Crystal & Space group & Case & Method & Remark & Result \\
\hline
In3AlO6 & R-3, no. 148 & - & r2SCAN & - & volume 11.8 Å³/atom \\
CaZn3O4 & Cm & - & r2SCAN & - & calculated band gap 1.82 eV \\
Ti8ON3 & C2/m, no. 12 & (100) surface plane & r2SCAN & - & surface energy 2.30 J/m2 \\
Cu6CoO8Cl & Fm-3m, no. 225 & - & Boltzmann equation in r2SCAN+U & without scattering by electrons or spins; metallic, and in good metals electrons carry most of the heat; the lattice part leaves out scattering by electrons, so may be too high & ratio of the best direction's lattice thermal conductivity to the worst's at 300 K by the Boltzmann equation in r2SCAN+U 1.00; lattice thermal conductivity in its worst direction at 300 K by the Boltzmann equation in r2SCAN+U 11.23 W/(m K); mean lattice thermal conductivity in r2SCAN+U at 300 K 11.23 W/(m K) \\
double perovskite LiLa2OsO6 & - & - & r2SCAN with the gap of HSE06, with independent particles & - & film's extinction coefficient k at 193 nm 0.26; film's refractive index n at 193 nm 2.17 \\
SrLaGa3 & Cmcm, no. 63 & - & r2SCAN & - & net magnetic moment 0.00 μB/atom \\
Ag3InGa2Se6 & I-4, no. 82 & - & G0W0 from r2SCAN, with spin-orbit coupling where it matters, averaged at 300 K, over all directions & - & mean hole mass by G0W0 0.59 mₑ \\
orthorhombic Mo2NiB2 & - & - & r2SCAN with the coupling to phonons & - & Sommerfeld coefficient γ in r2SCAN, with any correction for spin-orbit coupling 4.76 mJ/(mol K²) \\